Computed values

Formula  Space group  Method  Plasma energy [eV]  Root-mean-square Fermi velocity [×10⁵ m/s]  Product of electrical resistivity ρ and carrier mean free path λ [×10⁻¹⁶ Ω m²]  Spin polarization P of the electric current [%]
Fe₂CoGa  #216  DFT (r2SCAN)  6.43  5.23  8.25  76